Simulation summary

| formula | symmetry | method | average nearest-neighbor distance at the 2-coordinate Au site [Å] |
|---|---|---|---|
| Au3AlGa2O6 (gold aluminum gallium oxide) | No. 12 | PBEsol | 2.083 |